Simulation summary

The recoil ejection of F from the surface of fluorinated m-HfO<sub>2</sub>(001) with a bridging-F coverage of 7.6 nm⁻², subsequently modified by exchanging O for 2 F at 5.7 nm⁻² (primary knock-on atom F, 2.37 Å deeper than the outermost atom, 3 F–Hf bonds to the slab, directed along the normal toward vacuum, 1.06 nm² cell, 0 K) was studied in r2SCAN+rVV10 on r2SCAN geometries (remark: not checked against measurements), where its frozen-atom removal energy (to take neutral F far away with every atom frozen) equals 7.50 eV.